a rhombohedral SrPbCl4(11-20) slab (R-3m) (10.0 Å film) was studied in PET-OMAD-S (machine-learned potential), where its surface energy equals 0.21 J/m².

Within DFT (PBEsol), a hexagonal Mg2PCl(11-20) slab (P-6m2) (11.2 Å film) is found to have a surface energy of 0.33 J/m².

The (010) surface of CaZrCo4Si4 (C2/m) (3.8 Å film) was studied in r2SCAN meta-GGA (remark: doubtful: it includes the strain energy of another functional's geometry), where its surface energy equals 2.22 J/m².

Within DFT-LDA, a hexagonal HfVN2(11-20) slab (P-6m2) (8.9 Å film) (remark: doubtful: it includes the strain energy of another functional's geometry) is found to have a surface energy of 2.00 J/m².

Within PET-OMat-S (machine-learned potential), a fcc elemental lithium(001) slab (19.4 Å film) is found to have a surface energy of 0.44 J/m².

a monoclinic Y3AlO6(010) slab (Cm) (3.5 Å film) was studied in DFT (PBEsol), where its surface energy equals 0.94 J/m².

a monoclinic GeSiO4(010) slab (P21/c) (4.3 Å film) was studied in PET-OMAD-S (machine-learned potential), where its surface energy equals 1.09 J/m².

a monoclinic Rb2CaHfSe4(010) slab (C2/m) (6.1 Å film) was studied in PET-MAD-S 1.6 (machine-learned potential), where its surface energy equals 0.58 J/m².